Simulation summary

PBEsol against the same structure relaxed again predicts that orthorhombic lithium aluminum oxide (LiAlO₂) (space group Pnma) (compare: structure) has an energy in PBEsol above the lower structure in its try's report of 43 meV per atom.

PBEsol against the same structure relaxed again gives orthorhombic Mn-Pd compound MnPd₂ (space group Immm) (compare: structure) an energy in PBEsol above the lower structure in its try's report of 33 meV per atom.